DFT results

HISS run on As dangling bond with mixed Al/Ga/In back bonds (one of each) near the As-terminated In0.5Ga0.5As(001)/Al2O3 interface, depth 0.8 Å in In0.5Ga0.5As from interface 2, between its lower As-terminated (001) face and Al2O3 (remark: one site in one model; shallow levels aren't counted; the defect moves or rebonds away from this site) finished: most stable defect charge state with the Fermi energy at the valence-band maximum of In0.5Ga0.5As = 1 e, stable charge q at the In0.5Ga0.5As conduction-band edge Fermi level position = -1 e